DFT results

At the HSE06 level, ZnAlAsS (R3m, rhombohedral) ((0001) biaxial strain, ε_∥ = -3.6%, ε_⊥ = 0) shows a calculated energy band gap of 2.3 eV.
At the HSE06 level, TiV3 (P4/mmm, tetragonal) shows a calculated energy band gap of 0.0 eV.
According to PBEsol, Sc2InN3 (P-3m1, trigonal) (-0.5% strain applied along the [0001] axis) has a calculated energy band gap of 1.0 eV.
According to PBEsol, Sn5SeTe4 (C2/m, monoclinic) has a calculated energy band gap of 0.0 eV.
At the HSE06 level, V2S3Se (Pm) shows a calculated energy band gap of 0.0 eV.
According to r2SCAN+SOC, AlTaGe (P4/nmm) has a calculated energy band gap of 0.0 eV.
At the HSE06 level, Zn3SSe2 (P3m1, trigonal) shows a calculated energy band gap of 2.6 eV.
According to DD-RSH-CAM, RbK2TlBr4 (P2/m, monoclinic) (using the RbK2TlCl4 cell parameters) has a calculated energy band gap of 5.9 eV.
At the HSE06 level, KF2H (P63/mmc, hexagonal) shows a calculated energy band gap of 8.8 eV.
At the evGW@r2SCAN level, Tl3TeBr (C2/m) (+3% biaxial strain in the (100) plane) shows a calculated energy band gap of 1.1 eV.
According to AM05, In2C3N6 (C2/m, monoclinic) has a calculated energy band gap of 1.2 eV.
At the HISS level, Pb2TiNbO6 (P4/mmm) (+2% biaxial strain in the (001) plane, other dimensions held) shows a calculated energy band gap of 0.0 eV.
At the rSCAN level, tantalum diselenide (R-3m, rhombohedral) shows a calculated energy band gap of 0.0 eV. In experiments on TaSe2 (2H, P63/mmc), the band gap is 0 eV (a metal, no gap).
At the mBEEF level, CdIn2SiAs2P2 (Fmm2) shows a calculated energy band gap of 1.2 eV.
At the HSE06 level, MgCd2Zn5O8 (P3m1) shows a calculated energy band gap of 1.8 eV.
At the r2SCAN level, TiCr5 (C2/m) shows a calculated energy band gap of 0.0 eV.
At the MS2 level, Zr4TiHfN6 (P3m1, trigonal) shows a calculated energy band gap of 0.0 eV.
According to WC, ScRh2NiB (P4/mmm) (+3% biaxial strain in the (110) plane) has a calculated energy band gap of 0.0 eV.
At the PBEsol level, Y2Hf2O7 (C2/m) shows a calculated energy band gap of 4.3 eV.
At the r2SCANh level, KInTe2 (I-4m2) shows a calculated energy band gap of 1.4 eV.
According to HSE06, ZrTaC2 (P4mm, tetragonal) has a calculated energy band gap of 0.0 eV.
At the SG4 level, MgZnSSe (Cc, monoclinic) shows a calculated energy band gap of 2.2 eV.
At the DD-r2SCANH level, Ba2SrO3 (Immm, orthorhombic) (+1.5% strain applied along the [010] axis) shows a calculated energy band gap of 4.8 eV.
At the HISS level, La2Zn2GeSn (P-6m2) shows a calculated energy band gap of 0.0 eV.